Computed values

r2SCAN gives Ge substituting for Sb in Bi2SbSe3 in P-3m1 (1 in 4) a DOS near EF (about ±0.4 eV) of 0.517 states/eV per atom.

r2SCAN predicts that nickel replacing rhodium (NiRh) in RhAl3 in P4/mmm (1 out of 8) has a DOS near EF (about ±0.4 eV) of 0.381 states/eV per atom.

r2SCAN predicts that CsCl-type AgCd has a DOS near EF (about ±0.4 eV) of 0.271 states/eV per atom.

PBEsol predicts that tantalum replacing zirconium (TaZr) in HfZrMo4 in F-43m (1 out of 4) has a DOS near EF (about ±0.4 eV) of 0.589 states/eV per atom.

PBEsol predicts that Ti12AlIn3N4 in Im-3m has a DOS near EF (about ±0.4 eV) of 1.019 states/eV per atom.

PBE+D3(BJ) gives a neutral chlorine vacancy (VCl) (next to 1 Ge and 1 Hg) in Cs2HgGeCl6 in Amm2 (supercell size: 30 atoms) a DOS near EF (about ±0.4 eV) of 0.055 states/eV per atom.

r2SCAN predicts that a neutral phosphorus vacancy (VP) in LiLaSnP2 in Pmmm (supercell size: 30 atoms) has a DOS near EF (about ±0.4 eV) of 0.332 states/eV per atom.

GFN1-xTB (tight binding) predicts that sudovikovite (platinum diselenide) (+1.5% biaxial strain in the (0001) plane) (remark: doubtful: it relaxed to a cell whose proportions differ from the given one's by over 8%) has a DOS near EF (about ±0.4 eV) of 0.420 states/eV per atom.

PBE gives indium replacing tin (InSn) (site 2 of 2) in Ag3Cu3Sn2 in Pm (25% In doping) (remark: doubtful) a DOS near EF (about ±0.4 eV) of 0.235 states/eV per atom.

AM05 gives a neutral niobium vacancy (VNb) in ZrNbO4 in P-4m2 (supercell size: 24 atoms) a DOS near EF (about ±0.4 eV) of 0.250 states/eV per atom.

PBEsol gives TaNbN in P3m1 a DOS near EF (about ±0.4 eV) of 0.415 states/eV per atom.

optB88-vdW gives tantalum ditelluride (TaTe2) in P63/mmc a DOS near EF (about ±0.4 eV) of 0.678 states/eV per atom.

PBEsol gives zinc replacing silicon (ZnSi) in fluorite-type cobalt disilicide (1 out of 16) a DOS near EF (about ±0.4 eV) of 0.424 states/eV per atom.

PBEsol predicts that a neutral O interstitial in TaWMo2Si8 in Pmmm (24-atom cell) has a DOS near EF (about ±0.4 eV) of 0.203 states/eV per atom.

r2SCAN predicts that a neutral cobalt vacancy (VCo) in delafossite PdCoO2 in R-3m (supercell size: 28 atoms) has a DOS near EF (about ±0.4 eV) of 0.364 states/eV per atom, a spin polarisation of the electronic states near the Fermi level of -35.57 %, a total magnetization of the cell of 2.331 μB and a maximum site-projected spin moment of 0.178 μB.

PBE gives TaTi3C4 in C2/m a DOS near EF (about ±0.4 eV) of 0.228 states/eV per atom.

r2SCAN gives rock-salt hafnium nitride in Fm-3m a DOS near EF (about ±0.4 eV) of 0.305 states/eV per atom.

PBE gives a neutral As vacancy (site 4 of 6) in Zr2As3P in Pm (24-atom cell) a DOS near EF (about ±0.4 eV) of 0.320 states/eV per atom.

GFN1-xTB (tight binding) predicts that bismuth replacing tin (BiSn) in SnGe5Si2 in P3m1 (1 out of 4) has a DOS near EF (about ±0.4 eV) of 0.135 states/eV per atom.

PBEsol predicts that phosphorus replacing carbon (PC) (next to 3 Nb and 3 Ta) in Ta2NbC3 in P-3m1 (1 out of 12) has a DOS near EF (about ±0.4 eV) of 0.337 states/eV per atom.

In the lab, Co2MnGa (Fm-3m) shows an ordered moment of 3 μB (L21, for Mn). PBEsol predicts that full-Heusler Co2MnGa has a DOS near EF (about ±0.4 eV) of 0.611 states/eV per atom, a spin polarisation of the electronic states near the Fermi level of 63.62 % and a maximum site-projected spin moment of 2.575 μB.

r2SCAN gives lead replacing platinum (PbPt) in Cu6Ir3Pt in P-6m2 (25% Pb doping) a DOS near EF (about ±0.4 eV) of 0.735 states/eV per atom.

PBEsol gives Pt6GeGaSi in P-6 a DOS near EF (about ±0.4 eV) of 0.371 states/eV per atom.

rSCAN gives a neutral silicon vacancy (VSi) (next to 1 Mo, 5 Si, 3 Ta and 1 W) in TaWMoSi6 in Fmm2 (supercell size: 27 atoms) (remark: doubtful: the average over energy may be far from the value at the Fermi level itself, and can even change the other way) a DOS near EF (about ±0.4 eV) of 0.343 states/eV per atom.

PBE predicts that the neutral boron interstitial (B_i) in Ti3MoN2 in Imm2 (-3% biaxial strain in the (001) plane ({001} in the parent tetragonal cell), 30-atom supercell) has a DOS near EF (about ±0.4 eV) of 0.595 states/eV per atom.

optB86b-vdW gives TiNiCu in I4mm a DOS near EF (about ±0.4 eV) of 0.530 states/eV per atom.

LDA predicts that a neutral H interstitial in NbMoS4 in P-6m2 (24-atom cell) has a DOS near EF (about ±0.4 eV) of 0.269 states/eV per atom.

PBE predicts that the neutral carbon interstitial (C_i) in rock-salt zirconium nitride (supercell size: 32 atoms) has a DOS near EF (about ±0.4 eV) of 0.301 states/eV per atom.

PBE+D3(BJ) predicts that P substituting for Te in WHfS2Te2 in P-6m2 (1 in 8) has a DOS near EF (about ±0.4 eV) of 0.404 states/eV per atom.

LDA gives In3NPAs in P3m1 a DOS near EF (about ±0.4 eV) of 0.115 states/eV per atom.

PBE+D3(BJ) gives SnPtSSe3 in P3m1 a DOS near EF (about ±0.4 eV) of 0.189 states/eV per atom.

LDA gives F substituting for N (site 2 of 3) in HfZrTiN3 in C2 (1 in 15) a DOS near EF (about ±0.4 eV) of 0.398 states/eV per atom.